{"compound": "hydrogenated amorphous silicon carbonitride (SiCN:H) with 39% H (modelled as Si36N22C28H54)", "system": "one NO molecule, at one cell's lowest site, centred 2.8 Å from the nearest atom of the undisturbed glass, closest contact N to H 2.51 Å, at rest", "method": "r2SCAN+rVV10", "remark": "the glass is a bond-switching model; the search can miss sites where the gas takes an electron or reacts", "net AIM charge on the molecule [e]": -0.05, "retained fraction of the free molecule's spin moment, m/m_free": 0.97, "molecular bond distance d_mol [Å]": 1.167, "largest atomic displacement u_max (glass atoms only) [Å]": 0.07, "glass strain energy [eV]": 0.00}
{"compound": "amorphous SiO2 with one OH group to six Si (modelled as Si36O75H6)", "system": "one H2 molecule, at one cell's lowest site, centred 2.94 Å from the nearest atom of the undisturbed glass, closest contact H to O 2.71 Å, at rest", "method": "r2SCAN+rVV10", "remark": "the glass is a bond-switching model", "net AIM charge on the molecule [e]": 0.00, "molecular bond distance d_mol [Å]": 0.745, "largest atomic displacement u_max (glass atoms only) [Å]": 0.03, "glass strain energy [eV]": 0.00}
{"compound": "a-SiN:H with 20 at.% H (Si44N62H26 model)", "system": "one NH3 molecule, at rest in the deepest energy well of a single cell, centered 0.93 Å from the closest atom of the undisturbed matrix, with a closest contact of 1.89 Å between N and H", "method": "r2SCAN+rVV10", "remark": "the glass is a bond-switching model; for the intact gas, which may also react with the glass; counted from a lower form of the glass", "net AIM charge on the molecule [e]": 0.01, "largest bond distance within the molecule [Å]": 1.024, "largest atomic displacement u_max (glass atoms only) [Å]": 3.87, "glass strain energy [eV]": 0.12}
{"compound": "amorphous Si4O5N2", "system": "one CH4 molecule, at one cell's bottleneck, in a ring of 9 Si, 2 N and 7 O atoms, centred 1.94 Å from the nearest atom of the undisturbed glass, closest contact H to N 2.05 Å, at the transition state", "method": "r2SCAN+rVV10", "remark": "a learned potential made the glass", "net AIM charge on the molecule [e]": 0.00, "largest bond distance within the molecule [Å]": 1.087, "largest atomic displacement u_max (glass atoms only) [Å]": 0.61, "glass strain energy [eV]": 1.27}
{"compound": "SiCO glass without hydrogen (carbon content 9 at.%, represented by Si42C10O64)", "system": "one HCl molecule, saddle point at the diffusion bottleneck in one simulation cell, ring of 12 Si + 1 C + 11 O, center 2.72 Å from the nearest unperturbed host atom, closest contact d(H–O) = 1.94 Å", "method": "r2SCAN+rVV10", "remark": "the glass is a bond-switching model; for the intact gas, which may also react with the glass; the top is approximate, as no saddle converged", "net AIM charge on the molecule [e]": -0.01, "molecular bond distance d_mol [Å]": 1.286, "largest atomic displacement u_max (glass atoms only) [Å]": 0.09, "glass strain energy [eV]": 0.04}
{"compound": "SiO2 with an amorphous structure", "system": "one CO2 molecule, saddle point at a single cell's diffusion bottleneck, in an Si9O9 ring, centered 2.4 Å from the closest atom of the guest-free glass, closest contact d(C–O) = 2.53 Å", "method": "r2SCAN+rVV10", "remark": "a learned potential made the glass", "net AIM charge on the molecule [e]": -0.02, "largest bond distance within the molecule [Å]": 1.169, "largest atomic displacement u_max (glass atoms only) [Å]": 0.22, "glass strain energy [eV]": 0.08}
{"compound": "borophosphosilicate glass (BPSG) with 3 B and 2 P atoms per 14 Si atoms (Si28B6P4O75 cell)", "system": "one CO2 molecule, at the limiting constriction of one cell, ringed by 4 Si, 1 B, 2 P and 7 O atoms, centre 1.7 Å from the nearest atom of the unperturbed matrix, nearest contact C–O at 2.40 Å, in the transition state", "method": "r2SCAN+rVV10", "remark": "the glass is a bond-switching model", "net AIM charge on the molecule [e]": -0.04, "largest bond distance within the molecule [Å]": 1.170, "largest atomic displacement u_max (glass atoms only) [Å]": 0.73, "glass strain energy [eV]": 0.85}
{"compound": "amorphous SiC:H with a hydrogen content of 42 at.% (simulation cell Si40C44H60)", "system": "one CO2 molecule, saddle point at a single cell's diffusion bottleneck, whose center is 1.73 Å from the closest atom of the guest-free glass, closest contact d(O–H) = 2.02 Å", "method": "r2SCAN+rVV10", "remark": "the glass is a bond-switching model; for the intact gas, which may also react with the glass", "net AIM charge on the molecule [e]": -0.09, "largest bond distance within the molecule [Å]": 1.169, "largest atomic displacement u_max (glass atoms only) [Å]": 1.02, "glass strain energy [eV]": 0.52}
{"compound": "organosilicate glass (SiCOH) with CH3/Si = 2/3 (Si27C18O45H54 model)", "system": "one H2O molecule, at rest in the deepest energy well of a single cell, centered 1.96 Å from the closest atom of the undisturbed matrix, with a closest contact of 2.15 Å between H and O", "method": "r2SCAN+rVV10", "remark": "the glass is a bond-switching model", "net AIM charge on the molecule [e]": -0.01, "largest bond distance within the molecule [Å]": 0.971, "largest atomic displacement u_max (glass atoms only) [Å]": 0.43, "glass strain energy [eV]": 0.06}
{"compound": "phosphosilicate glass with one P to eight Si (modelled as Si32P4O74)", "system": "one Cl2 molecule, at one cell's bottleneck, centred 1.71 Å from the nearest atom of the undisturbed glass, closest contact Cl to O 2.73 Å, at the transition state", "method": "r2SCAN+rVV10", "remark": "the glass is a bond-switching model; the gas only turns or shifts at the saddle", "net AIM charge on the molecule [e]": -0.01, "molecular bond distance d_mol [Å]": 1.969, "largest atomic displacement u_max (glass atoms only) [Å]": 1.26, "glass strain energy [eV]": 1.25}
{"compound": "amorphous SiOCN network in which 11% of the atoms are hydrogen (simulation cell Si40O40N18C10H14)", "system": "one CO molecule, at rest in the deepest energy well of a single cell, centered 3.15 Å from the closest atom of the undisturbed matrix, with a closest contact of 2.95 Å between O and H", "method": "r2SCAN+rVV10", "remark": "the glass is a bond-switching model; for the intact gas, which may also react with the glass", "net AIM charge on the molecule [e]": 0.00, "molecular bond distance d_mol [Å]": 1.137, "largest atomic displacement u_max (glass atoms only) [Å]": 0.02, "glass strain energy [eV]": 0.00}
{"compound": "a-Si:H with 10 at.% H (H12Si108 model)", "system": "one N2 molecule, guest at the transition state, in the ring of 11 Si forming one cell's bottleneck, centered 1.28 Å from the nearest atom of the guest-free glass, with a closest N–H contact of 2.22 Å", "method": "r2SCAN+rVV10", "remark": "a learned potential made the glass; for the intact gas, which may also react with the glass; the gas is partly an ion, which semilocal DFT favours", "net AIM charge on the molecule [e]": -0.30, "molecular bond distance d_mol [Å]": 1.131, "largest atomic displacement u_max (glass atoms only) [Å]": 0.97, "glass strain energy [eV]": 0.97}
{"compound": "organosilicate glass (SiCOH) with CH2 as a quarter of its bridges (modelled as Si32C16O48H32)", "system": "one HF molecule, at one cell's lowest site, centred 2.03 Å from the nearest atom of the undisturbed glass, closest contact H to O 1.55 Å, at rest", "method": "r2SCAN+rVV10", "remark": "the glass is a bond-switching model", "net AIM charge on the molecule [e]": -0.06, "molecular bond distance d_mol [Å]": 0.965, "largest atomic displacement u_max (glass atoms only) [Å]": 0.16, "glass strain energy [eV]": 0.06}
{"compound": "a-SiCN:H (21 at.% H, Si46N32C26H28)", "system": "one NO molecule, at rest in the deepest energy well of a single cell, centered 2.15 Å from the closest atom of the undisturbed matrix, with a closest contact of 2.45 Å between N and H", "method": "r2SCAN+rVV10", "remark": "the glass is a bond-switching model; bonds of the glass change; the search can miss sites where the gas takes an electron or reacts; for the intact gas, which may also react with the glass", "net AIM charge on the molecule [e]": -0.16, "retained fraction of the free molecule's spin moment, m/m_free": 0.99, "molecular bond distance d_mol [Å]": 1.178, "largest atomic displacement u_max (glass atoms only) [Å]": 1.47, "glass strain energy [eV]": 0.05}
{"compound": "OSG network (SiCOH) of composition Si30C10O55H30 with a third as many CH3 groups as silicon atoms", "system": "one CO molecule, at rest in the deepest energy well of a single cell, centered 3.27 Å from the closest atom of the undisturbed matrix, with a closest contact of 2.89 Å between O and H", "method": "r2SCAN+rVV10", "remark": "the glass is a bond-switching model; a lower site may be missing", "net AIM charge on the molecule [e]": 0.00, "molecular bond distance d_mol [Å]": 1.136, "largest atomic displacement u_max (glass atoms only) [Å]": 0.09, "glass strain energy [eV]": 0.00}
{"compound": "a-C:H with 36 at.% H (modeled as C96H54)", "system": "one H2O molecule, at one cell's bottleneck, in a ring of 26 C atoms, centred 1.39 Å from the nearest atom of the undisturbed glass, closest contact H to H 1.83 Å, at the transition state", "method": "r2SCAN+rVV10", "remark": "the glass is a bond-switching model; for the intact gas, which may also react with the glass", "net AIM charge on the molecule [e]": -0.04, "largest bond distance within the molecule [Å]": 0.971, "largest atomic displacement u_max (glass atoms only) [Å]": 0.77, "glass strain energy [eV]": 0.49}